FePd8 (I4/mmm) by SevenNet-0 (machine-learned potential) → atomic volume 15.2 Å³/atom
Mo3Si2 (P4/mbm) by GGA-PBEsol → atomic volume 14.1 Å³/atom
Pd2CuIn (P4/mmm) by r²SCAN → atomic volume 15.2 Å³/atom
CoTa (Pnma) by PET-OMat-S (machine-learned potential) → atomic volume 14.4 Å³/atom